Gd2ZrC2Cl (P-3m1) by r²SCAN => formation energy -1.1 eV per atom
W5Si3 (I4/mcm) by r²SCAN => formation energy -0.2 eV per atom [experiment: formation enthalpy = -195 kJ/mol (tetragonal, 298 K)]
Pa3Np (Pm-3m) by PBE => formation energy 0.1 eV per atom
AgZn2GaSe4 (I-42m) by r2SCAN+rVV10 => formation energy -0.7 eV per atom
LiCuO2 (C2/m) by r2SCAN+rVV10 => formation energy -1.3 eV per atom
K3SbO4 (P2/c) by r²SCAN => formation energy -1.7 eV per atom
tetragonal potassium antimony hexafluoride (P42/mcm) by r²SCAN => formation energy -2.8 eV per atom
UAl4 (Cmmm) by r²SCAN => formation energy -0.2 eV per atom [experiment: UAl4 (Imma): formation enthalpy = -29.8 kcal/mol, or -0.258 eV/atom (298 K, adiabatic calorimetry)]
CsH (Pm-3m) by r2SCAN+rVV10 => formation energy -0.3 eV per atom [experiment: CsH (Fm-3m): formation enthalpy = -13 kcal/mol, or -0.282 eV/atom]
Sc5Si6 (Cmmm) by r²SCAN => formation energy -0.8 eV per atom
Gd3CoNi (C2/m) by r²SCAN => formation energy -0.1 eV per atom
Mg5Cu3Sb5 (P3m1) by r²SCAN => formation energy -0.3 eV per atom
Ca2PBr (R-3m) by r²SCAN => formation energy -1.8 eV per atom
ScNbRh2As2 (P21/m) by PBEsol => formation energy -0.9 eV per atom
Mg3Rh8Tl4Sn3 (P4/mmm) by r²SCAN => formation energy -0.4 eV per atom
BaZr(BO3)2 (barium zirconium borate) (R-3) by r²SCAN => formation energy -3.2 eV per atom